DFT results

* hexagonal Ag3Te(10-10) surface in P63/mmc, hexagonal, slab thickness = 10.7 Å: r²SCAN+SOC EA 4.5 eV
* rhombohedral ordered Sn0.25Ge0.75S0.5Se0.5(11-20) surface in R3m, rhombohedral, slab thickness = 7.8 Å: PBEsol EA 4.0 eV